Cd2GaPN4 (space group Pmn21, orthorhombic) (lattice parameters set to Cd2InPN4 values) was studied in DFT-r2SCAN, where its min. optical phonon freq. at Γ (imag. as negative) equals 79.03 cm⁻¹.
Within GFN1-xTB (tight binding), Al5P3As2 (space group Imm2, orthorhombic) is found to have an arithmetic mean of the Voigt and Reuss shear moduli of 34.63 GPa, a Young's modulus (Voigt–Reuss–Hill average) of 89.01 GPa, a Hill-averaged Poisson ratio of 0.285, a Vickers hardness HV from an empirical formula of 5.230 GPa, a vL (polycrystal) of 6.275 km s⁻¹ and a vt (polycrystal) of 3.440 km s⁻¹.
Within DFT-r2SCAN, Rb4HICl2 (space group Cmmm, orthorhombic) is found to have an E_f of -1.6 eV/atom.
Within OFR2, Rh3Zn2Sb (space group P-3m1, trigonal) is found to have an average volume per atom of 14 Å3/atom.
Within revTPSS, strontium hafnium oxide (space group Cmcm, orthorhombic) is found to have a theoretical band gap Eg of 3.1 eV. As measured, SrHfO3 (cubic perovskite, Pm-3m) has a band gap of 6.1 eV.
Within DFT-r2SCAN, Li2YAlSe2S2 (space group C2, monoclinic) is found to have a min. optical phonon freq. at Γ (imag. as negative) of 78.56 cm⁻¹.
Mn2RuC6N6 (space group P-31m, trigonal) was studied in r2SCANh (remark: not the ground state), where its magnetization M equals 0.7 μB/atom.
Pt3Ga (space group Pm-3m, cubic) (lattice parameters set to Pt3Pb values) was studied in PET-MAD-S 1.6 (machine-learned potential), where its min. optical phonon freq. at Γ (imag. as negative) equals -48.78 cm⁻¹.
D022 NbGa3 was studied in DFT (LDA), where its electronic density of states near the Fermi level (within about 0.2 eV) equals 0.165 states/eV per atom and its average Fermi velocity equals 3.418 10⁵ m/s.
Within vdW-DF2, In2BiSbSe4 (space group P2/m, monoclinic) is found to have a min. optical phonon freq. at Γ (imag. as negative) of -47.84 cm⁻¹.
Within DFT-PBEsol, rhombohedral Bi (space group R-3m) (remark: without LO-TO splitting) is found to have a maximum zone-center phonon frequency (no LO-TO splitting) of 98 cm⁻¹. Measurements on it find a highest zone-centre phonon of 90 cm⁻¹ (rhombohedral, single crystal, 300 K, Raman scattering).
Within optB86b-vdW, RhSbSe (space group P213, cubic) is found to have a theoretical band gap Eg of 0.7 eV.
Within DD-RSH-CAM, Ca3PbS4 (space group P4/mmm, tetragonal) (at 2 GPa) is found to have a theoretical smallest direct gap of 1.792 eV.
Within SevenNet-l3i5 (machine-learned potential), BaReN3 (space group Cmcm, orthorhombic) is found to have a min. optical phonon freq. at Γ (imag. as negative) of 52.30 cm⁻¹.
Within r2SCAN+rVV10, HfTiSe2Te2 (space group P3m1, trigonal) is found to have an electronic density of states near the Fermi level (within about 0.2 eV) of 0.268 states/eV per atom.
Within WC, MgYPtGe2 (space group I-4m2, tetragonal) is found to have a theoretical band gap Eg of 0.0 eV.
Within DFT-PBEsol, NaLiTe (space group F-43m) is found to have a total (electronic + ionic) dielectric constant of 8.
Nb2PtAl3 (space group P63/mmc, hexagonal) was studied in DFT-PBEsol (remark: without LO-TO splitting), where its maximum zone-center phonon frequency (no LO-TO splitting) equals 533 cm⁻¹.
Rb2AgInCl6 double perovskite (space group Fm-3m) was studied in DFT (LDA), where its optical birefringence (extraordinary minus ordinary) equals 0.000.
Within DFT-PBEsol, Na2AcYS4 (space group P2/m) (at 3 GPa) is found to have a min. optical phonon freq. at Γ (imag. as negative) of 59.54 cm⁻¹.
In4PAsSb2 (space group Pmm2) (+0.5% biaxial strain in the (001) plane) was studied in DFT-r2SCAN, where its unit cell dimension a equals 4.470 angstrom, its lattice parameter b equals 4.470 angstrom, its unit cell dimension c equals 12.45 angstrom, its mass per unit volume equals 5.398 g/cm³, its average nearest-neighbor distance equals 2.703 angstrom and its shortest As–neighbor distance in the first coordination shell equals 2.672 angstrom.
Within HISS, Mo2Si3C5 (space group R3m, rhombohedral) (uniaxially strained by -1% along [0001]) is found to have an electronic density of states near the Fermi level (within about 0.2 eV) of 0.211 states/eV per atom, an E_strain of 1.636 meV per atom and a uniaxial tensile stress (negative in compression) of -4.706 GPa.
Within DFT-r2SCAN, indium monoantimonide (remark: doubtful: the gap is so narrow that the bands may be crossed or inverted) is found to have a theoretical smallest direct gap of 0.015 eV. In the lab, InSb (F-43m) shows a band gap of 0.18 eV (cubic, 300 K).
Z-phase TaCrN was studied in TPSS, where its electronic density of states near the Fermi level (within about 0.2 eV) equals 0.363 states/eV per atom.